Simulation summary

| Crystal | Symmetry | System | Theory | Calculated energy band gap [eV] |
|---|---|---|---|---|
| Sc4Ir2Si (scandium iridium silicide) | - | film with its surfaces parallel to the (0001) planes, slab thickness of about 15 Å, surface indexed in the ordered cell | HSE06 | 0.00 |
| TiNi4 intermetallic | I4/m | - | HSE12s | 0.00 |
| AlGeO3 | P-31m | (11-20) facet, 7.3 Å thick | r2SCAN | 2.94 |
| TiNb2Ga2 intermetallic | - | film with its surfaces parallel to the (100) planes, slab thickness of about 14 Å, surface indexed in the ordered cell | r2SCAN | 0.00 |